{"compound": "Ag₂ZnSnS₄(001) [I4̄2m] covered by K(100) [Im3̄m]", "method": "r²SCAN+rVV10", "shortest nearest-neighbor distance across the interface [Å]": 3.15, "interfacial dipole energy [eV]": -2.26}